Computed values

Within HSE06 + transition-state theory with r2SCAN prefactors, hydrogen interstitial (H_i) in low-density amorphous InGaZnO4, density 4.75 g/cc (168-atom model no. 5) (remark: a learned potential made the glass; the activation energy is too high, to judge by measurements) is found to have an activation energy of the defect's diffusivity (charge +1, 100 to 400 °C) of 1.52 eV and a log10 of the diffusivity's Arrhenius prefactor in cm²/s (charge +1, 100 to 400 °C) of -1.1.